DFT results

When CrOF2 (Cc) is calculated with r2SCAN+rVV10, the E_form is -2.58 eV/atom. We ran r²SCAN on BeMn2Si3 (P4mm, tetragonal) and found that its V/N is 10.5 Å3/atom. When NpCsO4 (P4/mmm, tetragonal) is calculated with PBE, the V/N is 19.9 Å3/atom. When K2FeO4 (Fd-3m) is calculated with r2SCAN+U, the computed bandgap is 2.06 eV. When Pt2KSe3 (R-3m, rhombohedral) is calculated with r²SCAN, the E_form is -0.75 eV/atom. We ran r2SCAN+rVV10 on RhTeCl (C2/m) and found that its energy per unit area required to peel a layer from the bulk is 19.0 meV/Å², its monolayer ionization potential is 5.77 eV, its 2D magnetization M_2D of a freestanding layer is 0 μB per nm², its computed difference between the minimum direct gap and the fundamental band gap of the freestanding monolayer is 0.00 eV and its computed E_g(monolayer) − E_g(bulk) is 0.49 eV. When Al2CuW2 (I4/mmm, tetragonal) is calculated with r²SCAN, the total magnetic moment per atom is 0.00 μ_B/atom. We ran HSE06 on CdRh2Se4 (Fd-3m) and found that its computed minimum direct band gap is 1.50 eV. When VK2F6 (I4/mmm, tetragonal) is calculated with r²SCAN (remark: the magnetic order is undecided), the total magnetic moment per atom is 0.11 μ_B/atom. When IrSi2 (Fm-3m, cubic) is calculated with r²SCAN, the incompressibility is 201 GPa. When ArSi2O4 (F-43m, cubic) is calculated with r²SCAN, the total magnetic moment per atom is 0.00 μ_B/atom. When KNa5O3 (P3m1) is calculated with r2SCAN+rVV10, the V/N is 15.3 Å3/atom. We ran r²SCAN on NiCoW2Si2 (C2/m, monoclinic) and found that its shear modulus is 169 GPa and its modulus of elasticity is 424 GPa. We ran HSE06 on TiLi4O4 (Cmcm, orthorhombic) and found that its computed minimum direct band gap is 6.52 eV. When CrSi2O5(OH) (C2) is calculated with r2SCAN+U, the V/N is 11.2 Å3/atom. When SnInCsTe4 (I-4, tetragonal) is calculated with r2SCAN+rVV10, the V/N is 44.0 Å3/atom.